DFT results

According to r2SCAN, tetragonal LaPdSn₂Si (I4mm) (remark: without LO-TO splitting) has a top zone-centre optical mode of 346 cm^-1. According to PBEsol, YSc2InN4 (I-4m2) (-0.8% biaxial strain in the (001) plane) has an energy difference ΔE with respect to the unstrained lattice of 2.013 meV/atom and an average of the two in-plane principal stresses (tension taken as positive) of -3.137 GPa. According to HLE16, rhombohedral RbLi₂InCl₆ (R-3) (remark: doubtful) has a harmonic mean of the directional hole effective masses of 2.777 m0. According to r2SCAN, In4AlN2As3 (R3m) has a D_calc of 5.644 g cm⁻³, a ⟨d_NN⟩ of 2.354 angstrom, a lattice parameter a of 3.907 angstrom, a cell parameter along the c axis of 49.34 angstrom and an average In-site bond length (first coordination sphere) of 2.439 angstrom. According to optB88-vdW, zinc-blende ZnSe has a computed band gap E_g of 1.15 eV. As measured, ZnSe (F-43m) has a band gap of 2.67 eV (zincblende). At the r2SCAN level, monoclinic MgZn₅S₂Te₄ (Cm) shows a computed band gap E_g of 1.82 eV. At the EV93 level, rhombohedral Ge₄SSeTe₂ (R3m) (biaxially strained by -0.5% in the (0001) plane) shows a computed min. direct gap of 0.808 eV. At the optB88-vdW level, rhombohedral Sn₈Si₇C (R3m) (remark: doubtful: it includes the strain energy of another functional's geometry) shows a formation enthalpy of 0.36 eV atom⁻¹. According to PET-OMAD-S (machine-learned potential), TaW2Nb (Pm) has a lowest zone-center optical phonon frequency (negative if imaginary) of 121.1 cm^-1. At the r2SCAN+SOC level, monoclinic Cs₃RbAu₂P₂ (Pm) (biaxially strained by -1.5% in the (001) plane) shows an average volume per atom of 33.9 Å^3/atom. At the PBEsol level, monoclinic La₄Se₃SCl₄ (Pm) (+2.4% (001) biaxial strain, out-of-plane dimension fixed) (remark: doubtful) shows an ε_∞ (isotropic average) of 6.928 and a directionally averaged long-wavelength refractive index of 2.632. At the Stillinger-Weber (force field) level, rhombohedral HgZn₄Se₂Te₃ (R3m) (-2.4% strain applied along the [11-20] axis) shows a lowest zone-center optical phonon frequency (negative if imaginary) of 29.20 cm^-1.